Simulation summary

Formula & Space group & Case & Functional & Remark & Result & experiment \\
\hline
BeCsCl$_3$ & #36 & - & PBEsol+D3(BJ) & - & m$_e$* 0.43 m₀ & - \\
AlSc$_2$N$_3$ & #139 & at a pressure of 1.5 GPa & HSE & - & volume strain ε$_V$ -0.666 % & - \\
Ga$_3$Sc$_2$La & #123 & - & r2SCAN+D3(BJ)-ATM & - & density of electronic states g(E) within roughly 0.2 eV on either side of the Fermi level 0.447 states/eV per atom & - \\
Ga$_2$Ru$_4$ScHf$_5$ & #139 & - & r2SCAN+D3(BJ) & - & volume per atom 17.0 A^3/atom & - \\
AcNaSeTe & #160 & - & r²SCAN & - & calculated E$_g$ (direct) 2.857 eV & - \\
PdHfSi & #189 & - & GGA-PBEsol & - & formation enthalpy -0.98 eV per atom & - \\
β-Mo$_2$HfO$_8$ & #15 & (001) biaxial strain, ε = -2% & r²SCAN & - & E$_{strained}$ − E$_{unstrained}$ 7.155 meV atom⁻¹; mean in-plane stress (negative in compression) -4.604 GPa & - \\
Lu$_2$S & #186 & - & rMS-RPBEl & - & formation enthalpy -1.15 eV per atom & - \\
Bi$_2$ZrCa & #166 & uniaxial strain ∥ [1-100]: -2.4% & r²SCAN & - & frequency of the lowest Γ-point optical mode (negative values denote imaginary frequencies) 86.26 cm⁻¹ & - \\
Ca$_2$Zn$_2$GeSn & #187 & fixed Sr$_2$Zn$_2$GeSn cell & HSE & - & calculated energy band gap 0.00 eV & - \\
CuRh$_2$Zr & #225 & - & GGA-PBEsol & - & bulk modulus B 198 GPa & - \\
AuCuRb$_2$O$_4$ & #38 & - & WC & - & formation enthalpy -0.86 eV per atom & - \\
Cu$_2$TeI$_6$ & #148 & - & HSE06+D3 & without LO-TO splitting & highest Γ-point phonon frequency 171 cm⁻¹ & - \\
Zn$_4$MgSeTe$_4$ & #44 & fixed CdZn$_4$SeTe$_4$ cell & GGA-PBEsol & - & calculated E$_g$ (direct) 1.287 eV & - \\
alpha-cristobalite SiO$_2$ & #92 & - & HSEsol & - & calculated energy band gap 7.38 eV & SiO2 (amorphous, fused silica): band gap 8.9 eV \\
CdBa$_2$SeO$_6$ & #225 & - & GGA-PBEsol & - & volume per atom 13.5 A^3/atom & - \\